Simulation summary

## YSc2N3 (space group P21/m)
SevenNet-l3i5 (machine-learned potential) results
bulk modulus: 178 GPa

## Li2TaNbO6 (space group R-3), uniaxial [0001] strain of +3%
HSE06@PBE results
calculated smallest direct gap: 4.779 eV

## Ge2HfN4 (space group Pm)
GGA-PBE results
remark: doubtful
hole mass (harmonic mean over directions): 1.859 m_e

## CdSnN2 (space group P-4m2)
PET-OMat-S (machine-learned potential) results
elastic constant C44: 69.10 GPa
Poisson's ratio (Hill average): 0.309
longitudinal speed of sound in a polycrystal: 5.254 km/s
transverse speed of sound in a polycrystal: 2.760 km/s
elastic Debye temperature: 364.2 K

## BaCaYBiO6 (space group F-43m)
GGA-PBEsol results
remark: doubtful: it includes the strain energy of another functional's geometry
formation energy: -2.38 eV per atom

## HfTa2NbSi4 (space group Pmm2)
rev-vdW-DF2 results
remark: doubtful: it includes the strain energy of another functional's geometry
formation energy: -0.32 eV per atom

## ZrSiC2 (space group P63mc)
GGA-PBEsol results
remark: doubtful: it includes the strain energy of another functional's geometry
formation energy: 0.03 eV per atom

## LaRhPb3 (space group I4mm)
GGA-PBEsol results
formation energy: -0.34 eV per atom

## FeCoPdNi (space group Pmmm)
GGA-PBEsol results
volume: 11.9 Å³ per atom

## TaNb7C4N4 (space group C2), +0.8% equibiaxial strain in (001)
r²SCAN+rVV10 results
density of states within about 0.4 eV of the Fermi level: 0.524 states/eV per atom

## SmSbTe (space group P4/nmm)
HSE results
remark: doubtful: the run may have ended in a false, metastable or unconverged electronic or spin state
net magnetic moment: 1.68 μB per atom

## HfTaSe4, 2D slab, -1.5% equibiaxial in-plane strain
GGA-PBE results
mean distance to the nearest neighbour: 2.620 Å
height between the outermost atoms: 3.303 Å
shortest distance from Hf to its first shell of neighbours: 2.659 Å
longest distance from Hf to its first shell of neighbours: 2.662 Å

## Pd2SeTe (space group P-6m2), +1% biaxial strain in the (0001) plane
PET-MAD-S 1.6 (machine-learned potential) results
volume: 20.4 Å³ per atom

## Ga4TeSe2S (space group P3m1), using the Al4TeSe2S cell parameters
PBE+D3(BJ) results
mean distance to the nearest neighbour: 2.467 Å
mean distance from the Ga site to its 4 nearest neighbours: 2.484 Å

## C14 Laves phase NbFe2 (space group P63/mmc)
GGA-PBE results
volume: 13.0 Å³ per atom

## HfSiO4 (space group C2), at 4 GPa
optB86b-vdW results
mean electron effective mass: 0.80 electron masses